Simulation summary

orthorhombic HfZr2TiO8 (C222) | DFT-PBEsol | electron effective mass m* 0.83 m0
monoclinic SnPtS4 (P2/m) | PBE+D3(BJ) | electron effective mass m* 0.47 m0